hybrid DFT (HSE06) predicts that triclinic ordered ScHf₀.₅Zr₁.₅Al₃ (P1) (remark: doubtful: it includes the strain energy of another functional's geometry) has an energy relative to the Imm2 ordering with 33% unlike pairs of -3.797 meV atom⁻¹.